Simulation summary

Formula & Space group & Functional & Remark & Result \\
\hline
K$_3$GdSi$_2$O$_7$ & P6$_3$/mcm & r2SCAN & - & shear modulus G 45.9 GPa; elastic modulus 118 GPa; Poisson coefficient 0.29; volumetric mass density 3.57 g/cc; bulk modulus under hydrostatic loading 92.5 GPa; universal anisotropy index (5G_V/G$_R$ + K$_V$/K$_R$ − 6) 0.04 \\
Sr$_2$Rh$_3$PdGa$_4$ & P$\bar{4}$m2 & r2SCAN & - & first-neighbor distance r(Rh–Ga) 2.51 Å; first-neighbor distance r(Pd–Ga) 2.52 Å; first-neighbor distance r(Sr–Ga) 3.29 Å \\
Ta$_2$CoAu & P4mm & r2SCAN & metallic, and in good metals electrons carry most of the heat & B/G ratio 2.89; compressional wave velocity 4.43 km s⁻¹; shear wave velocity 2.16 km s⁻¹; average acoustic velocity 2.42 km s⁻¹; Debye temperature T$_D$ 287 K; minimum lattice thermal conductivity 0.77 W/(m K) \\
Mg$_2$Mn$_3$O$_8$ & P6$_3$mc & HSE06 & - & computed bandgap energy 3.12 eV \\
Cs$_3$IBr$_2$ & P$\bar{3}$m1 & r2SCAN+rVV10 & - & computed smallest valence-to-conduction band separation at the same k-point 4.38 eV; computed band-gap energy (incl. SOC) 4.09 eV \\
Cs$_2$Cu$_3$CoF$_{12}$ & P1 & r2SCAN+U & - & net magnetization 0.00 μB per atom \\
Hf$_3$Ni$_2$Pd$_2$P$_4$ & Pm & r2SCAN & - & atomic volume 15.5 Å^3/atom \\
Cu$_2$HfTeSe$_2$ & C2/m & r2SCAN & - & energy above the ground-state hull 49 meV per atom; atomization energy per atom 4.34 eV/atom; volumetric mass density 7.07 g/cc; E$_{form}$ (SOC) -0.760 eV/atom \\